Rh1 Sr1 Zn3 (P4/nmm), (201) surface by r²SCAN → electron work function 3.41 eV